Simulation summary

r2SCAN meta-GGA gives Y2RuRhZn (Imm2, no. 44) a calculated energy gap of 0.00 eV. r2SCAN meta-GGA gives Lu4CoB13 (P4/mnc, no. 128) a calculated energy gap of 0.00 eV. r2SCAN meta-GGA predicts that K2CuCl2F2 (Cmce, no. 64) has a calculated energy gap of 1.68 eV. HSE06 hybrid DFT predicts that Ba(N3)2 (P21/m) has a calculated energy gap of 5.09 eV. HSE06 hybrid DFT predicts that RaCN2 (R-3m, no. 166) has a calculated energy gap of 3.59 eV. HSE06 hybrid DFT predicts that Na3Sc2AlSe6 (C2/m) has a calculated energy gap of 2.15 eV. GW (G₀W₀@r2SCAN) predicts that Ba2SiO4 (P21/m, no. 11) has a calculated energy gap of 7.08 eV. HSE06 hybrid DFT predicts that RbLiThCl6 (P-31c) has a calculated energy gap of 6.71 eV.